Crystal & Symmetry & System & Method & Remark & Calculated E_gap [eV] \\
\hline
Ba2SrGe2 & Pnma & - & DFT-r2SCAN & - & 0.06 \\
Mg2NbN3 & Ccc2 & - & DD-r2SCANH with spin-orbit coupling & - & 2.99 \\
Ba2V3(PF6)F18 & No. 1 & - & DFT-HSE06 & - & 4.87 \\
Ag3VO4 & No. 9 & - & HSEsol & - & 2.77 \\
Hf2FeAs2 & P63/mmc & - & DFT-r2SCAN & - & 0.00 \\
LiNiB & No. 14 & - & DFT-r2SCAN & - & 0.00 \\
Mn2FeWO6 & No. 1 & - & r2SCAN+U & - & 1.67 \\
Cr2GeO5 & No. 76 & - & r2SCAN+U & - & 2.51 \\
Nb4O5 & Cmmm & - & DFT-HSE06 & - & 0.00 \\
HoNiPb2 & No. 63 & non-spin-polarized & DFT-r2SCAN & 4f levels left out & 0.00 \\
K3CrMn2P3 & No. 67 & - & DFT-HSE06 & - & 1.07 \\
CaTi2C14S4 & No. 2 & - & DFT-r2SCAN & - & 0.00 \\
CsRb3MgCr3Cl12 & R-3 & - & DFT-HSE06 & - & 2.09 \\
LuMoO4F & No. 14 & - & DD-r2SCANH with spin-orbit coupling & - & 6.74 \\
Sr2IrO5 & No. 33 & - & DFT-HSE06 & - & 2.04 \\
MgNb2N4 & No. 227 & - & DFT-HSE06 & - & 0.86 \\